Computed values

CdMn3Cl8 (space group R-3m) / r2SCAN+U+rVV10 / ⟨V_Bader⟩(Cd) 15.5 Å3 / ⟨V_Bader⟩(Mn) 11.3 Å3 / ⟨V_Bader⟩(Cl) 28.7 Å3
YCu₂Ge (space group Cmcm) / r2SCAN meta-GGA / ⟨V_Bader⟩(Y) 15.0 Å3 / ⟨V_Bader⟩(Cu) 16.0 Å3 / ⟨V_Bader⟩(Ge) 20.1 Å3
SmAgAs2 (space group P4/nmm) / r2SCAN meta-GGA / ⟨V_Bader⟩(Sm) 18.2 Å3 / ⟨V_Bader⟩(Ag) 17.9 Å3 / ⟨V_Bader⟩(As) 24.3 Å3
Rb₃SnF₇ (space group Cm) / r2SCAN meta-GGA / ⟨V_Bader⟩(Rb) 26.5 Å3 / ⟨V_Bader⟩(Sn) 9.1 Å3 / ⟨V_Bader⟩(F) 16.3 Å3
Ca₂Pd₂Cu (space group C2/c) / r2SCAN meta-GGA / ⟨V_Bader⟩(Ca) 14.3 Å3 / ⟨V_Bader⟩(Pd) 26.4 Å3 / ⟨V_Bader⟩(Cu) 20.9 Å3
MnPtGeO₆ (space group P3̄1c) / r2SCAN+U / ⟨V_Bader⟩(Mn) 7.2 Å3 / ⟨V_Bader⟩(Pt) 11.8 Å3 / ⟨V_Bader⟩(Ge) 5.9 Å3 / ⟨V_Bader⟩(O) 10.4 Å3
TiRh₂Zn (space group P4/mmm) / r2SCAN meta-GGA / ⟨V_Bader⟩(Ti) 9.0 Å3 / ⟨V_Bader⟩(Rh) 17.5 Å3 / ⟨V_Bader⟩(Zn) 11.1 Å3
LaYC (space group Pmmn) / r2SCAN+rVV10 / ⟨V_Bader⟩(La) 36.7 Å3 / ⟨V_Bader⟩(Y) 19.6 Å3 / ⟨V_Bader⟩(C) 20.1 Å3